TASK predicts that interstitial H near the interface of Al2O3 on In0.5Ga0.5As(110) (0.3 Å into the amorphous Al2O3 from interface 2, the lower (110) face of In0.5Ga0.5As against Al2O3, bonded to 1 As at charge +1, bonded to 1 As at charge -1) (remark: one site in one model; one charge is only metastable; includes a wider rearrangement of the stack; the same calculation in HSE06 missed its lab check) has a thermodynamic charge transition level ε(0/-1) referenced to the In₀.₅Ga₀.₅As valence band maximum of 1.15 eV.